Calculated properties

Q: What does r²SCAN give for interstitial He in Hf2TaAlC2 in P63/mmc?
A: The E$_{bind}$ (single He interstitial) is -2.10 eV, the ΔV on adding one He atom is 4.7 Å^3 and the change in total magnetic moment of the cell on adding one He atom is 0.00 μ_B.

Task: estimate the r²SCAN result for helium at an interstitial site (He$_{i}$) in Si$_{2}$ON$_{2}$ in Imm2, No. 44.
Answer: E$_{bind}$ (single He interstitial) -0.31 eV, ΔV on adding one He atom 4.7 Å^3 and change in total magnetic moment of the cell on adding one He atom 0.00 μ_B